We ran r2SCAN meta-GGA on Sr4AgTa3O12 [#14] and found that its net magnetization is 0.00 μB/atom.

When In2Se7 [#19] is calculated with r2SCAN+rVV10, the net magnetization is 0.00 μB/atom.

We ran r2SCAN+rVV10 on Tl2ZnTe2 [#72] and found that its net magnetization is 0.00 μB/atom.

When ReCl3 [#166] is calculated with r2SCAN+rVV10, the net magnetization is 0.00 μB/atom.

When PaCo2Si2 [I4/mmm] is calculated with r2SCAN meta-GGA, the net magnetization is 0.23 μB/atom.

When V6CN [#34] is calculated with r2SCAN meta-GGA, the net magnetization is 0.00 μB/atom.

When Y4O4TeF2 [#166] is calculated with r2SCAN meta-GGA, the net magnetization is 0.00 μB/atom.

When Ba4BeO5 [#4] is calculated with r2SCAN meta-GGA, the net magnetization is 0.00 μB/atom.